Calculated properties

r²SCAN+rVV10 gives monoclinic Rb5NpS6 (space group C2/m) an electron occupation of the 4p subshell per rubidium atom of 6.0, a band center ε_4p − E_VBM of occupied Rb states of -10.22 eV, an electron occupation of the 6d subshell per neptunium atom of 3.0, an electron occupation of the 5f subshell per neptunium atom of 3.9, a band center ε_5f − E_VBM of occupied Np states of -1.14 eV and an electron occupation of the 3p subshell per sulfur atom of 4.7.
r2SCAN meta-GGA predicts that BaScO(AsO4) (space group C2/c) has an electron occupation of the 4p subshell per arsenic atom of 1.2, a band center ε_4p − E_VBM of occupied As states of -5.24 eV, an electron occupation of the 2p subshell per oxygen atom of 5.1 and a band center ε_2p − E_VBM of occupied O states of -2.53 eV.
r²SCAN+U gives monoclinic CrTaMoO6 (space group C2/c) an electron occupation of the 3d subshell per chromium atom of 4.1, a band center ε_3d − E_VBM of occupied Cr states of -2.95 eV, an electron occupation of the 5d subshell per tantalum atom of 2.3, a band center ε_5d − E_VBM of occupied Ta states of -5.39 eV, an electron occupation of the 4d subshell per molybdenum atom of 3.7 and a band center ε_4d − E_VBM of occupied Mo states of -3.94 eV.
r2SCAN meta-GGA gives heidornite (Na2Ca3B5O8(SO4)2(OH)2Cl) an electron occupation of the 1s subshell per hydrogen atom of 0.4, a band center ε_1s − E_VBM of occupied H states of -5.80 eV, an electron occupation of the 2p subshell per boron atom of 1.1, a band center ε_2p − E_VBM of occupied B states of -5.04 eV, an electron occupation of the 3p subshell per sulfur atom of 1.2 and a band center ε_3p − E_VBM of occupied S states of -6.28 eV.
r²SCAN+rVV10 gives tetragonal Ba2Pd3AgSb4 (space group P-4m2) an electron occupation of the 5p subshell per barium atom of 6.0, a normalized first moment of the occupied Ba 5p projected density of states about EF of -13.44 eV, an electron occupation of the 4d subshell per palladium atom of 9.4, a normalized first moment of the occupied Pd 4d projected density of states about EF of -3.13 eV, an electron occupation of the 4d subshell per silver atom of 9.8 and a normalized first moment of the occupied Ag 4d projected density of states about EF of -5.06 eV.
r²SCAN+rVV10 gives BiSbOSe2 (space group P4/nmm) an electron occupation of the 5p subshell per antimony atom of 2.2, a band center ε_5p − E_VBM of occupied Sb states of -4.09 eV, an electron occupation of the 2p subshell per oxygen atom of 4.9, a band center ε_2p − E_VBM of occupied O states of -4.34 eV, an electron occupation of the 4p subshell per selenium atom of 4.5 and a band center ε_4p − E_VBM of occupied Se states of -3.01 eV.
r2SCAN meta-GGA predicts that orthorhombic LaIr5Si2 (space group Immm) has an electron occupation of the 3p subshell per silicon atom of 2.7 and a normalized first moment of the occupied Si 3p projected density of states about EF of -4.81 eV.
r2SCAN meta-GGA gives alpha-gadolinium an electron occupation of the 5d subshell per gadolinium atom of 2.1, a normalized first moment of the occupied Gd 5d projected density of states about EF of -1.17 eV, an electron occupation of the 4f subshell per gadolinium atom of 7.0 and a normalized first moment of the occupied Gd 4f projected density of states about EF of -5.77 eV.